Simulation summary

crystal  space group  case  method  result  measured
orthorhombic Li3AuCdAlAs3  C2221, no. 20  wavelength: 780, thickness: 2500, diameter: 30, bias: 5, gap: HSE06, bands: semilocal  a photodiode's simulation (drift-diffusion, with HSE06's gap and AMSET on r²SCAN's bands)  photodiode cut-off frequency 18.08 GHz; QE at 780 nm 100 %; bandwidth × quantum efficiency 18.08 GHz; saturation photocurrent density 2287.6 A/cm²  -
hexagonal FeAlBP3O12  P63, no. 173  temperature: 300  Boltzmann equation in the hybrid HSE06  average fractional linewidth Γ/ω at T = 300 K from the HSE06 phonon BTE 2.04 %; relative coherence contribution to the lattice thermal conductivity at 300 K (BTE, HSE06) 11.51 %  -
hexagonal Zr3BSe2  P63/mmc, no. 194  spin-orbit: if heavy  phonons alone in r²SCAN, at 300 K  phonon-limited electrical resistivity at 300 K 25.24 μΩ-cm; r2SCAN electron mean free path at 300 K, including any spin-orbit correction 9.4 nm  -
HfP2S6  R3  -  r²SCAN, static, by perturbation theory  max. static d_eff (all polarizations parallel) 7.44 pm/V; powder-averaged static SHG coefficient 5.14 pm/V  -
fluorite-type CoSi2  -  -  DFT (r2SCAN)  bulk elastic modulus 198 GPa  CoSi2 (Fm-3m): bulk modulus = 158 GPa (298 K, 660 Å film on Si(100), from fitted C11 and C12, Brillouin scattering)
tetragonal Mn5Sn7  I4mm, no. 107  -  DFT (r2SCAN)  shear modulus of elasticity 31 GPa; E 79 GPa  -
trigonal KMg8Ge2As3  P-3m1, no. 164  temperature: 300  Boltzmann equation in PET-MAD, on a structure that the potential relaxed and DFT didn't  mean lattice thermal conductivity κL at 300 K (BTE, machine learning potential) 3.08 W/m·K; largest principal value of the lattice thermal conductivity tensor at 300 K (machine learning interatomic potential, phonon BTE) 3.90 W/m·K; smallest eigenvalue of κ_lat (ML potential, phonon BTE, T = 300 K) 1.42 W/m·K; lattice thermal conductivity anisotropy ratio κ_max/κ_min at 300 K (BTE, machine-learned potential) 2.74; average isotopically pure lattice thermal conductivity at 300 K (BTE, machine-learning potential) 3.11 W/m·K; MLIP-BTE average phonon linewidth normalized by frequency at 300 K 1.83 %  -
cubic LiAu2Sn  Fm-3m, no. 225  -  G₀W₀@r²SCAN  hot-electron lifetime at 2 eV (G0W0) 15.1 fs; inelastic mean free path of electrons at 2 eV from one-shot GW 16.8 nm; inelastic mean free path of electrons at 5 eV from one-shot GW 3.2 nm; hot-hole lifetime at 2 eV (G0W0) 13.0 fs; G0W0 hole inelastic mean free path at 2 eV 12.8 nm  -
cubic K6Mg3As4S14  I213, no. 199  (1 1 0) face  DFT (r2SCAN)  surface energy γ 0.40 J m-2  -
tetragonal ZrTiRu2Rh2Al2  I-42d, no. 122  -  hybrid DFT (HSE06)  calculated band gap Eg 0.36 eV  -
orthorhombic NaCaBiN2  Pmmm, no. 47  -  DFT (r2SCAN)  shear modulus of elasticity 17 GPa; E 42 GPa  -
trigonal ThHfGe2C12  P3m1, no. 156  -  DFT-PBEsol  calculated minimum vertical gap between the valence and conduction bands 1.07 eV  -
Be4GeSiSe4  R3m  -  DFT (r2SCAN)  mass per unit volume 4.13 g/cm3; decomposition energy (negative if stable) 94 meV per atom; cohesive energy 4.04 eV per atom  -
trigonal Mo5Ru  P-3m1, no. 164  (11-20) face  r²SCAN+rVV10  surface energy γ 3.13 J m-2  -
rhombohedral Cu2VTe2  R-3m, no. 166  -  r²SCAN with the gap of HSE06, with independent particles  film extinction coefficient at 193 nm 1.89; real part of the film's complex refractive index at 193 nm 2.74  -
tetragonal Os5Al3  P4/mmm, no. 123  -  DFT (r2SCAN)  bulk elastic modulus 289 GPa  -
tetragonal MnAlSi  I4mm, no. 107  temperature: 300, grain: 20, mass of: Al, mass: 10.8  Boltzmann equation in r²SCAN, with Al's mass set to 10.8  Tr(κph)/3 at T = 300 K from the phonon Boltzmann equation at the r2SCAN level, with one atomic species assigned a different mass 40.41 W/m·K; maximum directional κL at 300 K from the r2SCAN phonon Boltzmann transport equation with one element's mass modified 43.22 W/m·K; minimum over directions of the lattice thermal conductivity κl at 300 K from r2SCAN Boltzmann transport with mass substitution on one element 34.79 W/m·K; lattice thermal conductivity anisotropy κ_max/κ_min at 300 K with one element's mass changed (BTE, r2SCAN) 1.24; isotopically pure average lattice thermal conductivity at 300 K (r2SCAN, BTE, one element's mass changed) 41.03 W/m·K; mean relative phonon linewidth at 300 K (BTE, r2SCAN, one element's mass changed) 0.50 %  -
BeGeN2  Pmc21  temperature: 300  DFT (r2SCAN)  largest principal value of the r2SCAN BTE lattice thermal conductivity tensor at 300 K 127.69 W/m·K; isotope-pure κph at T = 300 K, averaged over directions (BTE, r2SCAN) 109.07 W/m·K; relative weight of four-phonon processes in the scattering of heat-conducting phonons at 300 K (r2SCAN Boltzmann transport) 1.5 %; Λ50 at 300 K (phonon BTE, r2SCAN) 196.1 nm; κL along a at 300 K (BTE, r2SCAN) 127.69 W/m·K; b-axis lattice thermal conductivity at 300 K from the Boltzmann transport equation with r2SCAN 65.21 W/m·K  -
cubic Li12U3WN12  Im-3m, no. 229  -  hybrid DFT (HSE06)  calculated band gap Eg 1.01 eV  -
monoclinic RbNb3O8  P21/m, no. 11  -  hybrid DFT (HSE06)  calculated minimum vertical gap between the valence and conduction bands 4.88 eV; calculated fundamental gap including spin–orbit effects 4.86 eV; mass per unit volume 3.95 g/cm3; decomposition energy (negative if stable) 58 meV per atom  -
sulvanite-type Cu3TaTe4  -  temperature: 300, bands: hse06, carriers: holes, doping: 19  perturbation theory (r²SCAN)  electronic contribution to the dielectric constant as entered in AMSET 8.8  -
rhombohedral ordered GeSe0.75S0.25  R3m, no. 160  temperature: 600, bands: hse06, carriers: holes, doping: 19  strained cells' levels (r²SCAN, without spin-orbit coupling)  DP constant for holes 5.0 eV  -
Y2S3  Pnma  -  DFT (r2SCAN)  mass per unit volume 4.20 g/cm3; decomposition energy (negative if stable) 17 meV per atom; cohesive energy 5.81 eV per atom  Y2S3 (P21/m): cohesive energy = 5.91 eV per atom (heats of formation); Y2S3 (δ, P21/m): density = 3.87 g/cm³
tetragonal Cd3ZnSn4As8  P-4, no. 81  (0 0 1) face  r²SCAN+rVV10  surface energy γ 0.81 J m-2  -
cubic Co4Be3Al  Im-3m, no. 229  (3 1 0) face, spin polarisation off  DFT (r2SCAN)  surface energy γ 2.88 J m-2  -
BaAg6Al4Ge2O12  C2/m  -  DFT (r2SCAN)  optical transmission window width above the lowest-energy plasmon 1.61 eV; width of the spectral range with hyperbolic behavior 1.80 eV; chroma C* 54; L* 54; redness (a*) 46; b* (yellowness/blueness) 28  -
triclinic CaTa3ON5  P1, no. 1  -  hybrid DFT (HSE06)  calculated minimum vertical gap between the valence and conduction bands 3.09 eV; calculated fundamental gap including spin–orbit effects 2.95 eV; mass per unit volume 9.16 g/cm3; decomposition energy (negative if stable) 70 meV per atom  -
hexagonal MgTcC2  P63/mmc, no. 194  -  DFT (r2SCAN)  magnetization M 0.00 μB/atom  -
CuPt-ordered Ga0.5Al0.5As  R3m, no. 160  (01-18) face  DFT (r2SCAN)  surface energy γ 0.79 J m-2  -
monoclinic CrTaO4  P2/m, no. 10  -  r²SCAN+U  volume 11.5 A^3/atom  -
orthorhombic Ca3Zr2O7  Cmcm, no. 63  -  hybrid DFT (HSE06)  calculated band gap Eg 5.05 eV  -
La2(N3)NF2  C2/m  -  r²SCANh, of the electrons alone, at long wavelengths  birefringence 0.382; refr. index 1.863  -